Calculated properties

- C [Fd-3m], Sn on C's site next to a vacancy of C, charge 0, spin 1, about D3d symmetry, nucleus: C with 4 C at 1.51 to 1.56 Å, 1.51 Å from the atom with the most spin, mean of 12 alike: DFT-HSE06 A_iso(¹³C) -4.53 MHz, ¹³C anisotropic hyperfine parameter b (A∥ = a + 2b) 0.67 MHz, Voronoi spin population of the atom 0.004 electrons, spin-up minus spin-down s occupation in the atom's PAW sphere -0.001 electrons, integrated p spin density inside the atomic PAW sphere 0.001 electrons
- 4H-SiC [P63mc], Sc on Si's site next to interstitial C, 4H polytype, charge -2, spin 1/2, on the quasi-cubic site of Si, about Cs symmetry, nucleus: C with 4 Si at 1.85 to 1.90 Å, 2.89 Å from the atom with the most spin, mean of 2 alike: PBEsol on HSE06 geometries A_iso(¹³C) 9.73 MHz, ¹³C anisotropic hyperfine parameter b (A∥ = a + 2b) 1.13 MHz, Voronoi spin population of the atom 0.011 electrons